DFT results

According to r2SCAN+rVV10, an N atom (in C2CoNO3; bonded to O and Co) of reacted Co(CO)3(NO) (split into C2CoNO3 (on Co and Si) and CO (on Co)) on bare CoSi2(111), ending in a Si-Co-Si trilayer (coverage 0.91 per nm²) (remark: other products may be lower) has a d(N–O) of 1.15 Å, a d(N–Co) of 1.65 Å and a z coordinate relative to the highest non-hydrogen atom of the slab without adsorbate of 2.5 Å.

According to RPBE at r2SCAN's lattice, a pair made of lithium on the zinc site and nitrogen on the oxygen site in InGaZnO$_4$ in P2/m (row-ordered Ga/Zn, charge state +3, C1 symmetry) (remark: further local modes may be missing) has a minimum N-O bond distance at the defect site of 1.337 Å and an average Li–O bond length over 2 bonds to the defect Li of 1.800 Å.